Calculations on VFeRhPt (Pmmm) (under uniaxial strain of +0.5% in the [001] direction) with DFT-r2SCAN (remark: doubtful; without LO-TO splitting) yield a maximum zone-center phonon frequency (no LO-TO splitting) of 219 cm-1. With DFT-PBEsol, we obtain for MoFe2ScN (P4/mmm) (remark: not the ground state) a bulk modulus K of 195 GPa. Calculations on Tl2HgSiSe4 (I-42m) (pressure: 0.5 GPa) with DFT-HSE06 yield a calculated band gap of 1.4 eV. With HISS, we obtain for Ca4Au4As3P (Fmm2) an average volume per atom of 22 Å^3/atom.